{"compound": "CsCaCuCl4", "space_group": "P21/m", "method": "r²SCAN+rVV10 shifted to the HSE06 gap", "direct absorption edge (α = 1 μm⁻¹) [eV]": 4.96, "calculated energy difference ΔE (absorption onset minus band gap) [eV]": 0.42, "direct absorption edge (α = 10 μm⁻¹) [eV]": 5.79, "optical absorption coefficient for vertical transitions at a wavelength of 589 nm [per μm]": 0.00, "photovoltaic efficiency limit of a 0.5 μm film from direct optical transitions [%]": 0.0}
{"compound": "MnP-type ZrTe", "method": "r2SCAN", "mean Bader basin volume V_Bader of Zr [Å³]": 17.4, "mean Bader basin volume V_Bader of Te [Å³]": 32.2}
{"compound": "CaPdIn4", "space_group": "Pmma", "method": "r2SCAN", "interband part of Im ε(ω) at a photon energy of 3 eV": 9.8, "interband part of Im ε(ω) at a photon energy of 5 eV": 4.7}
{"compound": "SrMn4O8", "space_group": "R-3m", "method": "r²SCAN+U", "magnetisation μ0M [T]": 0.28, "degree of spin polarisation at the Fermi energy [%]": 17}
{"compound": "CaMgAu2", "space_group": "R-3m", "method": "r2SCAN", "interband part of Im ε(ω) at a photon energy of 3 eV": 4.3, "interband part of Im ε(ω) at a photon energy of 5 eV": 4.6}
{"compound": "Mg2Pd5SnSi2", "space_group": "P4/mbm", "method": "r2SCAN", "principal EFG component Vzz at the Mg site [×10²¹ V/m²]": 1.00, "EFG asymmetry parameter η at the Mg site": 0.93, "absolute value of eQV_zz/h at the magnesium nucleus [MHz]": 4.83, "highest Mg NQR frequency [MHz]": 1.29, "principal EFG component Vzz at the Sn site [×10²¹ V/m²]": 2.46, "EFG asymmetry parameter η at the Sn site": 0.00}
{"compound": "RaCa2Y6O12", "space_group": "P-6", "method": "HSE06", "calculated direct gap Eg^dir [eV]": 4.67, "calculated band gap including spin-orbit coupling [eV]": 4.68, "calculated min. direct gap (incl. SOC) [eV]": 4.68}
{"compound": "NaVI4", "space_group": "P-1", "method": "HSE06", "maximum absolute local magnetic moment on V (atomic-sphere integration) [Bohr magnetons]": 2.02}
{"compound": "Mg2Ni2Al", "space_group": "Immm", "method": "r2SCAN", "average QTAIM charge of Mg [e]": 1.56, "average QTAIM charge of Ni [e]": -2.16, "average QTAIM charge of Al [e]": 1.21}
{"compound": "C6H5Cl2N", "space_group": "P21/c", "method": "HSE06", "calculated E_gap [eV]": 4.46}
{"compound": "Nb2Ru3Zn2", "space_group": "C2/m", "method": "r2SCAN", "principal EFG component Vzz at the Nb site [×10²¹ V/m²]": 5.17, "EFG asymmetry parameter η at the Nb site": 0.54, "absolute value of eQV_zz/h at the niobium nucleus [MHz]": 40.0, "highest Nb NQR frequency [MHz]": 6.51, "principal EFG component Vzz at the Zn site [×10²¹ V/m²]": -4.63, "EFG asymmetry parameter η at the Zn site": 0.82}
{"compound": "Re3S4Cl", "space_group": "P21/c", "method": "r2SCAN", "electron DOS effective mass [m0]": 2.8, "effective conduction band density of states (300 K) [per cm³]": 1.2e+20, "energy difference between the first and second conduction bands [eV]": 0.03, "hole effective mass mh* [m0]": 6.3, "mdh* [m0]": 9.4, "Nv at 300 K [per cm³]": 7.2e+20}